{"formula": "Sn3GaRh4La2", "sg": "P-4m2", "xc": "r²SCAN", "reflectance at 450 nm [%]": 49, "reflectance at 550 nm [%]": 50, "reflectance at 633 nm [%]": 48, "reflectance at 650 nm [%]": 48}
{"formula": "ZnAg4Mg2Y", "sg": "R-3m", "xc": "r²SCAN", "reflectance at 450 nm [%]": 61, "reflectance at 550 nm [%]": 59, "reflectance at 633 nm [%]": 66, "reflectance at 650 nm [%]": 68}
{"formula": "Pt2CuSe4", "sg": "Fd-3m", "xc": "r²SCAN", "reflectance at 450 nm [%]": 52, "reflectance at 550 nm [%]": 46, "reflectance at 633 nm [%]": 43, "reflectance at 650 nm [%]": 43}
{"formula": "AlFe2Ba3O9", "sg": "P-3m1", "xc": "r2SCAN+U", "reflectance at 450 nm [%]": 22, "reflectance at 550 nm [%]": 18, "reflectance at 633 nm [%]": 18, "reflectance at 650 nm [%]": 20}
{"formula": "AlPd6Y12", "sg": "Im-3", "xc": "r²SCAN", "reflectance at 450 nm [%]": 56, "reflectance at 550 nm [%]": 54, "reflectance at 633 nm [%]": 56, "reflectance at 650 nm [%]": 56}
{"formula": "Mg8Y3Ca", "sg": "P3m1", "xc": "r²SCAN", "reflectance at 450 nm [%]": 56, "reflectance at 550 nm [%]": 47, "reflectance at 633 nm [%]": 59, "reflectance at 650 nm [%]": 63}
{"formula": "Ir2Y7Te2", "sg": "Imm2", "xc": "r²SCAN", "reflectance at 450 nm [%]": 36, "reflectance at 550 nm [%]": 37, "reflectance at 633 nm [%]": 44, "reflectance at 650 nm [%]": 45}
{"formula": "Zn23Sc6Ge", "sg": "Fm-3m", "xc": "r²SCAN", "reflectance at 450 nm [%]": 53, "reflectance at 550 nm [%]": 54, "reflectance at 633 nm [%]": 60, "reflectance at 650 nm [%]": 60}
{"formula": "Al4InRh5", "sg": "P4/mmm", "xc": "r²SCAN", "reflectance at 450 nm [%]": 44, "reflectance at 550 nm [%]": 48, "reflectance at 633 nm [%]": 51, "reflectance at 650 nm [%]": 52}
{"formula": "La2RhPd", "sg": "Amm2", "xc": "r²SCAN", "reflectance at 450 nm [%]": 50, "reflectance at 550 nm [%]": 55, "reflectance at 633 nm [%]": 55, "reflectance at 650 nm [%]": 55}
{"formula": "IrCoMn2Ti2Ge2", "sg": "P-4m2", "xc": "r²SCAN", "reflectance at 450 nm [%]": 58, "reflectance at 550 nm [%]": 56, "reflectance at 633 nm [%]": 56, "reflectance at 650 nm [%]": 55}
{"formula": "La2RuIr3Ga4", "sg": "P-4m2", "xc": "r²SCAN", "reflectance at 450 nm [%]": 55, "reflectance at 550 nm [%]": 57, "reflectance at 633 nm [%]": 57, "reflectance at 650 nm [%]": 58}
{"formula": "PdFe4Ta", "sg": "F-43m", "xc": "r²SCAN", "reflectance at 450 nm [%]": 54, "reflectance at 550 nm [%]": 62, "reflectance at 633 nm [%]": 59, "reflectance at 650 nm [%]": 59}
{"formula": "InZn3Pt4Sr2", "sg": "P-4m2", "xc": "r²SCAN", "reflectance at 450 nm [%]": 53, "reflectance at 550 nm [%]": 63, "reflectance at 633 nm [%]": 65, "reflectance at 650 nm [%]": 65}
{"formula": "Sc2Ca2Ge2O", "sg": "I4/mmm", "xc": "r²SCAN", "reflectance at 450 nm [%]": 44, "reflectance at 550 nm [%]": 37, "reflectance at 633 nm [%]": 39, "reflectance at 650 nm [%]": 40}
{"formula": "CoCuK2F6", "sg": "P4/mmm", "xc": "r2SCAN+U", "reflectance at 450 nm [%]": 4, "reflectance at 550 nm [%]": 7, "reflectance at 633 nm [%]": 4, "reflectance at 650 nm [%]": 4}
{"formula": "Sc5CS4", "sg": "I4/m", "xc": "r²SCAN", "reflectance at 450 nm [%]": 24, "reflectance at 550 nm [%]": 13, "reflectance at 633 nm [%]": 18, "reflectance at 650 nm [%]": 20}
{"formula": "Sn2Rh3Nb", "sg": "Imma", "xc": "r²SCAN", "reflectance at 450 nm [%]": 53, "reflectance at 550 nm [%]": 53, "reflectance at 633 nm [%]": 53, "reflectance at 650 nm [%]": 53}
{"formula": "Zn2Fe6C", "sg": "P4/mmm", "xc": "r²SCAN", "reflectance at 450 nm [%]": 49, "reflectance at 550 nm [%]": 52, "reflectance at 633 nm [%]": 60, "reflectance at 650 nm [%]": 61}
{"formula": "CuMg3La", "sg": "P21/m", "xc": "r²SCAN", "reflectance at 450 nm [%]": 64, "reflectance at 550 nm [%]": 68, "reflectance at 633 nm [%]": 69, "reflectance at 650 nm [%]": 69}
{"formula": "AgYCaGe", "sg": "F-43m", "xc": "r²SCAN", "reflectance at 450 nm [%]": 57, "reflectance at 550 nm [%]": 44, "reflectance at 633 nm [%]": 43, "reflectance at 650 nm [%]": 45}
{"formula": "GaNiCo2Sc4", "sg": "R-3m", "xc": "r²SCAN", "reflectance at 450 nm [%]": 42, "reflectance at 550 nm [%]": 46, "reflectance at 633 nm [%]": 45, "reflectance at 650 nm [%]": 44}
{"formula": "CrTiB4", "sg": "Immm", "xc": "r²SCAN", "reflectance at 450 nm [%]": 48, "reflectance at 550 nm [%]": 53, "reflectance at 633 nm [%]": 56, "reflectance at 650 nm [%]": 56}
{"formula": "Co3ScC", "sg": "Pm-3m", "xc": "r²SCAN", "reflectance at 450 nm [%]": 47, "reflectance at 550 nm [%]": 48, "reflectance at 633 nm [%]": 51, "reflectance at 650 nm [%]": 49}